First-principles data

| Compound | System | Method | Remark | Result |
|---|---|---|---|---|
| polar orthorhombic (Pca21) Hf0.5Zr0.5O2 with Sr on 3.12% of the cation sites and compensating vacancies on 1.56% of the O sites | (111) film at +3% biaxial strain, one quasi-random Zr16Hf15SrO63 cell, lowest unconstrained path found for polarization reversal in 32 formula units | r2SCAN+rVV10 | the saddle is unconfirmed | volume per cation site (at the transition state) 34.48 Å³; calculated band gap (at the transition state) 4.4 eV |
| non-centrosymmetric orthorhombic Pca21 Hf₀.₅Zr₀.₅O₂ co-substituted with N on 3.12% of the anion positions and F on 3.12% of the anion positions | unstressed, one Hf₁₆Zr₁₆O₆₀N₂F₂ SQS, +P to −P along the lowest unconstrained path located, 32 f.u. switched | r2SCAN+rVV10 | - | volume per cation site (at the transition state) 33.42 Å³; calculated band gap (at the transition state) 4.2 eV |
| antipolar orthorhombic Pbca ZrO₂ with a strontium cation fraction of 6.25% and a compensating oxygen-vacancy concentration of 3.12% of O sites | Zr₃₀Sr₂O₆₂ SQS supercell, one configuration, matched to the polar phase's (001) plane at -2% biaxial strain, own lowest-energy orientation | r2SCAN+rVV10 | - | volume per cation site 34.03 Å³; mean in-plane stress (positive if tensile) -2.4 GPa |
| polar orthorhombic HfO₂ (space group 29) with cation-site Gd at 6.25% and compensating O vacancies on 1.56% of the O sublattice | (001)-oriented film at +2% epitaxial strain, biaxial, one Hf₃₀Gd₂O₆₃ special quasirandom structure, uniform switching through the Pbcm phase, oxygen ions passing through the cation planes | r2SCAN+rVV10 | 4f levels left out | volume per cation site (at the transition state) 33.46 Å³; calculated band gap (at the transition state) 3.6 eV |
| B3 (zinc blende) Al₀.₇₅Sc₀.₂₅N with 2.08% of the anion sites substituted by P | zero external stress, random alloy modelled by one Al₃₆Sc₁₂PN₄₇ SQS | r2SCAN+rVV10 | - | volume per cation site 22.95 Å³ |
| Mg-Ti co-doped wurtzite AlN with 16.7% Mg and 16.7% Ti on the cation sites | uniform switching path through layered-hexagonal, (0001) film, ε_biax = +3%, one quasirandom Al₃₂Mg₈Ti₈N₄₈ cell | r2SCAN+rVV10 | - | volume per cation site (at the transition state) 19.98 Å³; c/a ratio (at the transition state) 1.306; calculated band gap (at the transition state) 0.7 eV |
| polar orthorhombic (Pca21) Hf₀.₅Zr₀.₅O₂ with La on 6.25% of the cation sites and Ta on 6.25% of the cation sites | (001) layer biaxially strained by +2%, one Hf₁₄Zr₁₄La₂Ta₂O₆₄ quasirandom cell, no configurational averaging | r2SCAN+rVV10 | - | volume per cation site 35.11 Å³; mean polar displacement of the anions from their fluorite sites 0.249 Å; mean in-plane stress (positive if tensile) 7.5 GPa |
| (Mg, Hf) co-doped layered hexagonal AlN with 8.33% Mg and 8.33% Hf on the cation sites, layers held flat | in-plane cell vectors of the wurtzite phase's (0001) plane scaled by 0% biaxial strain, one special quasi-random Al₄₀Mg₄Hf₄N₄₈ cell | r2SCAN+rVV10 | - | volume per cation site 19.47 Å³; c/a ratio 1.410; mean in-plane stress (positive if tensile) -29.2 GPa |
| Mg-Ge co-doped wurtzite AlN with 16.7% Mg and 16.7% Ge on the cation sites | unstressed, one Al₃₂Mg₈Ge₈N₄₈ SQS, +P to −P along the lowest unconstrained path located, 48 f.u. switched | r2SCAN+rVV10 | - | volume per cation site (at the transition state) 22.00 Å³; c/a ratio (at the transition state) 1.620; calculated band gap (at the transition state) 2.5 eV |
| Ca-Si co-doped wurtzite Al₀.₇₅Sc₀.₂₅N with 4.17% Ca and 4.17% Si on the cation sites | unstressed, one Al₃₂Sc₁₂Si₂Ca₂N₄₈ SQS, +P to −P along the lowest unconstrained path located, 48 f.u. switched | r2SCAN+rVV10 | - | volume per cation site (at the transition state) 23.11 Å³; c/a ratio (at the transition state) 1.546; calculated band gap (at the transition state) 3.1 eV |
| antipolar orthorhombic Pbca ZrO₂ with a beryllium cation fraction of 3.12% and a compensating oxygen-vacancy concentration of 1.56% of O sites | Zr₃₁BeO₆₃ SQS supercell, one configuration, matched to the polar phase's (001) plane at +2% biaxial strain, own lowest-energy orientation | r2SCAN+rVV10 | - | volume per cation site 34.39 Å³; mean in-plane stress (positive if tensile) 6.7 GPa |
| w-Al₀.₇₅Sc₀.₂₅N with 6.25% O on the anion sublattice and 2.08% compensating vacancies on the cation sublattice | (0001) film under -2% biaxial strain, one quasirandom Al₃₅Sc₁₂N₄₅O₃ supercell, lowest of the unconstrained polarization-reversal paths found, 48 f.u. reversed | r2SCAN+rVV10 | - | volume per cation site (at the transition state) 22.27 Å³; c/a ratio (at the transition state) 1.635; calculated band gap (at the transition state) 3.6 eV |
| non-polar orthorhombic (Pbcn) HfO2 with La on 12.5% of the cation sites and compensating vacancies on 3.12% of the O sites, with the dopants filling adjacent cation planes in turn, normal to the polar phase's c axis | Hf₂₈La₄O₆₂ supercell, zero stress | r2SCAN+rVV10 | - | volume per cation site 36.50 Å³ |
| non-polar orthorhombic (Pbcn) HfO2 with S on 6.25% of the anion sites | Hf₃₂O₆₀S₄ supercell, zero stress | r2SCAN+rVV10 | - | volume per cation site 37.39 Å³ |
| polar orthorhombic ZrO₂ (space group 29) with cation-site Y at 12.5% and compensating O vacancies on 3.12% of the O sublattice | ε = +2% (biaxial), (001) film, Zr₂₈Y₄O₆₂ SQS supercell, uniform P reversal, spacer and polar layers trading places | r2SCAN+rVV10 | a more distorted form of the stress-free polar phase is lower | volume per cation site (at the transition state) 35.60 Å³; calculated band gap (at the transition state) 3.9 eV |
| polar Pca2₁ phase of HfO₂ with 3.12 cat.% Al and H on 1.56% of anion sites | unstressed, one Hf₃₁AlO₆₃H SQS, uniform polarization inversion, polar → tetragonal → reversed polar | r2SCAN+rVV10 | the tetragonal structure is distorted | volume per cation site (at the transition state) 33.20 Å³; calculated band gap (at the transition state) 5.0 eV |